First-principles data

α-cristobalite SiO2(101) with 4.9 single silanols per nm², reaction O-InMe(dmp)* + H2O → O-In(OH)(dmp)* + CH4 (co-reactant's ligand exchange; following O-H* + InMe2(dmp) → O-InMe(dmp)* + CH4; the grafted In is bonded to one O of the surface; dmp = 3-dimethylaminopropyl), 1.63 nm² cell by RPBE//r2SCAN+rVV10 (remark: r2SCAN+rVV10 missed its lab check on barriers) -> E$_{a}$ (from the adsorbed state) 1.27 eV, TS energy relative to isolated reactants 0.93 eV, E(TS) − E(adsorbed products) 1.74 eV